Computed values

PtWS2Se2 in C2/m was studied in rVV10 (remark: doubtful: it relaxed to a cell whose proportions differ from the given one's by over 8%), where its volume equals 21 Å³/atom.
Ag3BiSe4 in P-43m was studied in HSE, where its volume equals 29 Å³/atom.
CdSb2 in P4_32_12 was studied in HSE12+SOC, where its volume equals 36 Å³/atom.
Rh2Re in Cmcm (under an applied pressure of 7.5 GPa) was studied in PET-OMat-S (machine-learned potential), where its volume equals 14 Å³/atom.